Calculations on Pt13In9 (C2/m) with DFT-r2SCAN (remark: metallic, and in good metals electrons carry most of the heat) yield a bulk over shear modulus of 3.67, a longitudinal sound speed of 3.88 km/s, a transverse sound speed of 1.73 km/s, a mean sound speed of 1.96 km/s, a Debye temperature of 224 K and a minimum lattice thermal conductivity of 0.60 W/(m K). With DFT-r2SCAN, we obtain for CoGeTb (No. 62) (remark: metallic, and in good metals electrons carry most of the heat) a bulk over shear modulus of 1.29, a longitudinal sound speed of 4.10 km/s, a transverse sound speed of 2.53 km/s, a mean sound speed of 2.80 km/s, a Debye temperature of 319 K and a minimum lattice thermal conductivity of 0.75 W/(m K). Calculations on SrCa2YRh (P4/mmm) with DFT-r2SCAN (remark: metallic, and in good metals electrons carry most of the heat) yield a bulk over shear modulus of 1.90, a longitudinal sound speed of 4.13 km/s, a transverse sound speed of 2.30 km/s, a mean sound speed of 2.56 km/s, a Debye temperature of 233 K and a minimum lattice thermal conductivity of 0.45 W/(m K). Calculations on alpha-cadmium(II) chromate with DFT-r2SCAN yield a bulk over shear modulus of 2.19, a longitudinal sound speed of 4.63 km/s, a transverse sound speed of 2.47 km/s, a mean sound speed of 2.75 km/s, a Debye temperature of 338 K and a minimum lattice thermal conductivity of 0.90 W/(m K).